First-principles data

MgCuAu4 (space group C2/m) by DFT (r2SCAN) -> resistivity × MFP, worst axis 12.7 ×10⁻¹⁶ Ω m²